First-principles data

## monoclinic TiNbMo2 intermetallic (Pm)
HSE results
theoretical band gap: 0.00 eV

## hexagonal NaGeAs (P6_3mc)
r²SCAN results
energy of formation: -0.36 eV per atom

## tetragonal TiPtAl2 intermetallic (P4/mmm)
EAM (force field) results
remark: doubtful: it relaxed to a cell whose proportions differ from the given one's by over 8%
shear modulus (Hill average): 35.18 GPa
Young's modulus (Hill average): 96.51 GPa
elastic constant C11: 183.6 GPa
elastic constant C12: 139.0 GPa
elastic constant C13: 107.1 GPa
elastic constant C33: 120.9 GPa

## orthorhombic Li3TaSe2Te2 (Cmm2)
LDA results
remark: doubtful
hole mass (harmonic mean over directions): 1.184 m_e

## orthorhombic Al3BP2As2 (Pmm2)
r²SCAN results
lattice constant a: 3.741 Å
lattice constant b: 3.762 Å
lattice constant c: 10.96 Å
density: 3.266 g/cm³
mean distance to the nearest neighbour: 2.292 Å

## Ag2CdTiS2Te2 (Fmm2)
optB88-vdW results
remark: doubtful: the gap is so narrow that the bands may be crossed or inverted
theoretical band gap: 0.02 eV

## cubic MnCu4In intermetallic (F-43m), +3% [110] uniaxial strain
r²SCAN+rVV10 results
net moment: 0.70 μB per atom

## Cs2TeCl2Br4 (I4/mmm)
r²SCAN results
bulk modulus: 12 GPa

## SnCl3 (C2/m), at 4 GPa
r²SCAN+D3(BJ) results
remark: doubtful: the cells may differ in a second way, such as a distortion that only some of them made, so their differences needn't come from the stated change; without LO-TO splitting
top optical phonon: 380 cm⁻¹

## cubic cobalt digermanide (Fm-3m)
r²SCAN results
volume: 14.6 Å³ per atom

## monoclinic Cu2AgSbTe4 (C2/m)
MS0 results
energy of formation: -0.01 eV per atom

## tetragonal zinc indium aluminum sulfide ZnInAlS4 (I-4)
HSE06+BSE results
refractive index at 589 nm with excitons: 2.551

## monoclinic Mg3Zn2STe4 (Cm)
PET-MAD-S 1.6 (machine-learned potential) results
volume: 29.2 Å³ per atom

## trigonal indium aluminum nitride InAl3N4 (P3m1)
GW (G0W0@LDA) results
theoretical smallest direct gap: 2.629 eV

## tetragonal cobalt palladium platinum nitride CoPdPt2N (P4/mmm), cell parameters taken from CoPdNi2N
GGA-PBEsol results
density of states within about 0.2 eV of the Fermi level: 1.087 states/eV per atom
spin polarisation near the Fermi level: -40.43 %
largest spin moment on one atom: 1.182 μB

## cubic Co7Al intermetallic (Fm-3m), +1.5% [001] uniaxial strain
MEAM (force field) results
lowest optical phonon at the zone centre (negative if imaginary): -67.13 cm⁻¹

## orthorhombic lanthanum platinum germanide La2PtGe3 (Imm2), cell parameters taken from La2PtSi3
PET-OMAD-S (machine-learned potential) results
lowest optical phonon at the zone centre (negative if imaginary): -33.20 cm⁻¹

## Al2NP (P3m1), at 7.5 GPa
r²SCANh results
volume: 14.1 Å³ per atom

## Zr3AlC2N2 (P3m1), on the lattice of Nb3AlC2N2
AM05 results
density of states within about 0.2 eV of the Fermi level: 0.454 states/eV per atom

## tetragonal SrMg2Bi2 intermetallic (I4/mmm), biaxially strained by +1% in the (001) plane
GGA-PBEsol results
energy relative to the unstrained cell: 1.372 meV/atom
mean in-plane stress, positive in tension: 0.716 GPa

## orthorhombic ZrRhPdAu intermetallic (Pmmm), +0.8% [010] uniaxial strain
HSE results
theoretical band gap: 0.00 eV

## hexagonal Au3Ag3Sn2 intermetallic (P-6m2)
GGA-PBEsol results
lowest optical phonon at the zone centre (negative if imaginary): 37.20 cm⁻¹
resistivity from phonons at 300 K (in the basal plane): 18.85 μΩ cm
resistivity from phonons at 300 K (along c): 13.94 μΩ cm
electron-phonon coupling constant λ: 0.453
electrons' mean free path at 300 K: 8.944 nm

## tetragonal Ti2NiAl8 intermetallic (P4/mmm)
HSE results
theoretical band gap: 0.00 eV

## orthorhombic Ca2Zn4AlGa3 intermetallic (C222)
PET-OMAD-S (machine-learned potential) results
bulk modulus: 61 GPa